Simulation summary

The titanium–vacancy complex (Ti(Hf)–V(O)) in monoclinic hafnium(IV) oxide (charge -1, spin 1/2, on the O site with 3 Hf at a mean 2.08 Å, about C1 symmetry, nucleus: O with 3 Hf at 2.10 to 2.22 Å and 1 Ti at 2.19 Å, 2.19 Å from the atom with the most spin) was studied in HSE06 hybrid DFT, where its isotropic ¹⁷O hyperfine coupling a equals 3.10 MHz, its axial ¹⁷O hyperfine coupling b (A∥ = a + 2b) equals 1.81 MHz, its quadrupole coupling eQVzz/h of ¹⁷O equals 0.92 MHz, its field-gradient asymmetry η equals 0.61, its net spin on the atom (in its Voronoi cell) equals 0.015 electrons and its net p spin on the atom (in its PAW sphere) equals -0.003 electrons.

The arsenic–fluorine complex (As(Si)–F(O)) in alpha-quartz silicon(IV) oxide in P3221 (charge -1, spin 1/2, about C1 symmetry, nucleus: O with 2 Si at 1.60 to 1.61 Å, 3.45 Å from the atom with the most spin) was studied in r2SCAN on HSE06 geometries (remark: this charge is never the stable one; in a test radical the isotropic part was over 25% off the all-electron value), where its isotropic ¹⁷O hyperfine coupling a equals -11.0 MHz and its axial ¹⁷O hyperfine coupling b (A∥ = a + 2b) equals -1.00 MHz.

Al on Ga's site next to interstitial F in InGaZnO4 in P2/m (Ga and Zn ordered in rows, charge +2, spin 3/2, about C1 symmetry, nucleus: O with 1 Ga at 1.91 Å and 2 Zn at 2.04 Å, 5.87 Å from the atom with the most spin) was studied in r2SCAN on HSE06 geometries (remark: in a test radical the isotropic part was over 25% off the all-electron value), where its isotropic ¹⁷O hyperfine coupling a equals -26.5 MHz and its axial ¹⁷O hyperfine coupling b (A∥ = a + 2b) equals -30.9 MHz.

Copper in an interstitial position in alpha-aluminum(III) oxide (charge 0, spin 1/2, about C1 symmetry, nucleus: O with 4 Al at 1.89 to 2.03 Å and 1 Cu at 2.33 Å, 3.7 Å from the atom with the most spin) was studied in PBEsol on HSE06 geometries (remark: this charge is never the stable one), where its isotropic ¹⁷O hyperfine coupling a equals -38.6 MHz, its axial ¹⁷O hyperfine coupling b (A∥ = a + 2b) equals -1.82 MHz, its quadrupole coupling eQVzz/h of ¹⁷O equals 1.88 MHz and its net spin on the atom (in its Voronoi cell) equals 0.018 electrons.

The nitrogen–vacancy complex (N(O)–V(Zn)) in wurtzite zinc monoxide (charge -2, spin 1/2, about Cs symmetry, nucleus: O with 4 Zn at 1.95 to 1.99 Å, 3.26 Å from the atom with the most spin, mean of 2 alike) was studied in DD-PBE0 on HSE06 geometries, where its isotropic ¹⁷O hyperfine coupling a equals 2.40 MHz, its axial ¹⁷O hyperfine coupling b (A∥ = a + 2b) equals -0.16 MHz, its quadrupole coupling eQVzz/h of ¹⁷O equals 0.51 MHz and its net spin on the atom (in its Voronoi cell) equals -0.002 electrons.

A zirconium vacancy in monoclinic zirconium(IV) oxide (charge -1, spin 1/2, about C1 symmetry, nucleus: O with 2 Zr at 1.92 to 1.97 Å, 2.57 Å from the atom with the most spin) was studied in r2SCAN on HSE06 geometries (remark: the state is in doubt; in a test radical the isotropic part was over 25% off the all-electron value), where its isotropic ¹⁷O hyperfine coupling a equals -6.31 MHz and its axial ¹⁷O hyperfine coupling b (A∥ = a + 2b) equals -4.43 MHz.

Cu on Hf's site in HfZrO4 in Pc (polar orthorhombic phase, Hf and Zr in alternate (001) planes, charge -1, spin 1, about C1 symmetry, nucleus: O with 1 Cu at 1.93 Å and 2 Zr at 2.04 to 2.16 Å, 1.93 Å from the atom with the most spin) was studied in PBEsol on HSE06 geometries, where its isotropic ¹⁷O hyperfine coupling a equals -22.3 MHz, its axial ¹⁷O hyperfine coupling b (A∥ = a + 2b) equals -19.0 MHz, its quadrupole coupling eQVzz/h of ¹⁷O equals -5.64 MHz and its net spin on the atom (in its Voronoi cell) equals 0.237 electrons.